Calculations on the reaction [C11H19O2]* + Ru(tmm)(CO)3 → [C11H19O2]Ru(tmm)(CO)2* + CO (Ru(tmm)(CO)3 = tricarbonyl(trimethylenemethane)ruthenium) at a full inhibitor layer of 2,2,6,6-tetramethyl-3,5-heptanedione (enol) (bound by Hthd + OH* → C11H19O2* + H2O; 1.4 per nm²) on amorphous SiO2 surface with an OH density of 4.1 nm⁻² (1.45 nm² surface unit cell) with r²SCAN+rVV10 (remark: not checked against measurements; an unconfirmed saddle; one patch of a glass that a learned potential made; the reference layer relaxed to a lower form; the slab has a lower form) yield an ETS relative to the separated reactants of 1.94 eV and a ΔE‡ (from the adsorbed state) of 2.49 eV.